Calculated properties

[GW (G₀W₀@PBE)] SrPbSiGeO6 [Pmmm]: calculated smallest direct gap = 2.704 eV
[PBE] ordered Ge0.1875Si0.8125 [No. 6], +1.5% biaxial strain in (001), no Poisson relaxation: calculated smallest direct gap = 0.664 eV